{"compound": "YSO", "space_group": "C2/m", "system": "Cm order with 54% unlike pairs", "method": "BLYP", "configurational energy relative to the ordered Cm structure containing 82% unlike pairs [meV atom⁻¹]": 290.6}